DFT results

A neutral Al monovacancy (4-fold site) in Al2NP (R3m) (52-atom cell) was studied in r2SCAN+D3(BJ), where its net magnetic moment of the simulation cell (spin only) equals 0.925 μ_B and its largest atomic spin magnetic moment equals 0.229 μ_B.
Within r2SCAN, K3Cd3OCl8 (P1) (far pair) is found to have a net magnetic moment of the simulation cell (spin only) of 1.999 μ_B and a largest atomic spin magnetic moment of 0.728 μ_B.
Within r2SCAN, an Al atom occupying a Zn lattice site in MgCd2ZnTe4 (Pm) (1 in 4) (remark: doubtful) is found to have a net magnetic moment of the simulation cell (spin only) of 0.167 μ_B and a largest atomic spin magnetic moment of 0.049 μ_B.
Within PBEsol+SOC, a Ru atom occupying a Ta lattice site in barium metatantalate (P-31m) (25% Ru) is found to have a net magnetic moment of the simulation cell (spin only) of 2.991 μ_B, a largest atomic spin magnetic moment of 1.966 μ_B and a maximum absolute site-resolved orbital moment m_orb of 0.030 μ_B.
Within rVV10, Bi substituting for Se (next to 3 Mo) in NbMoS3Se (Cm) (1 in 6) (remark: doubtful: two programs disagree under rVV10) is found to have a net magnetic moment of the simulation cell (spin only) of 0.000 μ_B.
Within vdW-DF-cx, a Zr atom occupying a Cu lattice site in wurtzite-stannite Cu2CdSiS4 (12.5% Zr) is found to have a net magnetic moment of the simulation cell (spin only) of 0.940 μ_B and a largest atomic spin magnetic moment of 0.601 μ_B.
Within SOGGA, neutral interstitial O in Rb4IrO4 (C2/m) (36-atom cell) (remark: doubtful: the moment doesn't fit the electron count, so bands are partly filled on this k-mesh) is found to have a net magnetic moment of the simulation cell (spin only) of 11.87 μ_B and a largest atomic spin magnetic moment of 1.565 μ_B.
A Zn atom occupying a Si lattice site in thortveitite-type scandium disilicate (1 in 8) was studied in r2SCAN, where its net magnetic moment of the simulation cell (spin only) equals 2 μ_B and its largest atomic spin magnetic moment equals 0.758 μ_B.
Within PBEsol, a neutral Pd vacancy (12-fold site) in VPd5As (P4/mmm) (28-atom cell) (remark: doubtful) is found to have a net magnetic moment of the simulation cell (spin only) of 6.715 μ_B.
Within r2SCAN, a neutral As monovacancy (site 2 of 3) in Ga5AlP3As3 (P3m1) (36-atom cell) (remark: doubtful) is found to have a net magnetic moment of the simulation cell (spin only) of 1 μ_B and a largest atomic spin magnetic moment of 0.119 μ_B.
Y substituting for Hf in HfO2 (Pca21) (25% Y) was studied in r2SCAN+D3(BJ), where its net magnetic moment of the simulation cell (spin only) equals 1 μ_B and its largest atomic spin magnetic moment equals 0.273 μ_B.
Within SCAN+rVV10, a neutral Mg vacancy in CaMg2S3 (Immm) (30-atom cell) (remark: doubtful: the moment doesn't fit the electron count, so bands are partly filled on this k-mesh) is found to have a net magnetic moment of the simulation cell (spin only) of 1.484 μ_B and a largest atomic spin magnetic moment of 0.181 μ_B.
Within PBEsol, a neutral Zn vacancy (site 3 of 3) in Sc2Zn3O6 (R3m) (44-atom cell) (remark: doubtful: the moment doesn't fit the electron count, so bands are partly filled on this k-mesh) is found to have a net magnetic moment of the simulation cell (spin only) of 1.72 μ_B and a largest atomic spin magnetic moment of 0.302 μ_B.
A Br atom occupying a Se lattice site (next to 3 Ag and 1 Cr) in SrAgCrSe3 (P21/m) (16.7% Br) was studied in TPSS, where its net magnetic moment of the simulation cell (spin only) equals 7 μ_B and its largest atomic spin magnetic moment equals 3.420 μ_B.
A neutral W vacancy (6-fold site) in YAgW2O8 (C2/m) (24-atom cell) was studied in optPBE-vdW, where its net magnetic moment of the simulation cell (spin only) equals 2 μ_B and its largest atomic spin magnetic moment equals 0.751 μ_B.
A Bi atom occupying a Sb lattice site in Zr5FeSb3 (P63/mcm) (1 in 12) was studied in BEEF-vdW (remark: doubtful: the cell may not be fully relaxed), where its net magnetic moment of the simulation cell (spin only) equals 4.185 μ_B and its largest atomic spin magnetic moment equals 1.320 μ_B.
Within TASK, Sr substituting for Tb in Ba3Tb2O5Cl2 (I4/mmm) (1 in 4) is found to have a net magnetic moment of the simulation cell (spin only) of 19 μ_B and a largest atomic spin magnetic moment of 6.148 μ_B.
Zn substituting for Li in LiCl (F-43m) (1 in 27) was studied in AM05, where its net magnetic moment of the simulation cell (spin only) equals 0.999 μ_B and its largest atomic spin magnetic moment equals 0.355 μ_B.
Within HSE06, a neutral Ga monovacancy (next to 3 N) in Ga3N2As (P63mc) (48-atom cell) (remark: doubtful) is found to have a net magnetic moment of the simulation cell (spin only) of 0.500 μ_B and a largest atomic spin magnetic moment of 0.083 μ_B.
Within r2SCAN+rVV10, a neutral N monovacancy (site 3 of 3) in Ga5AlN5As (P3) (36-atom cell) is found to have a net magnetic moment of the simulation cell (spin only) of 1.001 μ_B and a largest atomic spin magnetic moment of 0.243 μ_B.
A Pb atom occupying an Al lattice site in CuZn2AlS4 (I-42m) (1 in 5) was studied in LDA, where its net magnetic moment of the simulation cell (spin only) equals 0.926 μ_B and its largest atomic spin magnetic moment equals 0.158 μ_B.
Within PBEsol, the neutral H interstitial in Ba2TiSnO6 (Fm-3m) (40-atom cell) (remark: doubtful: the moment doesn't fit the electron count, so bands are partly filled on this k-mesh) is found to have a net magnetic moment of the simulation cell (spin only) of 0.780 μ_B and a largest atomic spin magnetic moment of 0.190 μ_B.
Within AM05, a C atom occupying a N lattice site (site 5 of 6) in BaWN3 (P1) (1 in 18) is found to have a net magnetic moment of the simulation cell (spin only) of 0.996 μ_B and a largest atomic spin magnetic moment of 0.369 μ_B.
Within r2SCAN, a P atom occupying a S lattice site (site 3 of 3) in CsAgTeS3 (P21/c) (1 in 12) is found to have a net magnetic moment of the simulation cell (spin only) of 1 μ_B and a largest atomic spin magnetic moment of 0.368 μ_B.
A La atom occupying a Gd lattice site in M'-type gadolinium tantalate (1 in 4) was studied in PBEsol+SOC (remark: doubtful), where its net magnetic moment of the simulation cell (spin only) equals 20.86 μ_B, its largest atomic spin magnetic moment equals 6.744 μ_B and its maximum absolute site-resolved orbital moment m_orb equals 0.015 μ_B.
The neutral H interstitial in Ag2Cr3TaS8 (P2/m) (28-atom cell) was studied in PBEsol+U (remark: not the ground state), where its net magnetic moment of the simulation cell (spin only) equals 19 μ_B and its largest atomic spin magnetic moment equals 3.260 μ_B.
N substituting for O (5-fold site) in Na2UO4 (Pbam) (3.12% N) was studied in PBEsol, where its net magnetic moment of the simulation cell (spin only) equals 1 μ_B and its largest atomic spin magnetic moment equals 0.287 μ_B.
Within mBEEF, a Co atom occupying a Cu lattice site in BaCu2O2 (I41/amd) (1 in 12) is found to have a net magnetic moment of the simulation cell (spin only) of 2.001 μ_B and a largest atomic spin magnetic moment of 1.900 μ_B.
Within r2SCAN, a Zn atom occupying a Cu lattice site in YCuO3 (Pbcm) (1 in 8) is found to have a net magnetic moment of the simulation cell (spin only) of 1 μ_B and a largest atomic spin magnetic moment of 0.195 μ_B.
Within TM, a neutral Al vacancy (site 2 of 2) in InAl3N4 (Amm2) (32-atom cell) is found to have a net magnetic moment of the simulation cell (spin only) of 3.001 μ_B and a largest atomic spin magnetic moment of 0.502 μ_B.
Within LDA, a P atom occupying a Mo lattice site in molybdic oxide-II (P21/m) (1 in 8) is found to have a net magnetic moment of the simulation cell (spin only) of 1 μ_B and a largest atomic spin magnetic moment of 0.571 μ_B.
Within HSE03, neutral antisite Te on the Ti sublattice in Ti4SnTe8 (I-4m2) (26-atom cell) is found to have a net magnetic moment of the simulation cell (spin only) of 3.405 μ_B and a largest atomic spin magnetic moment of 0.933 μ_B.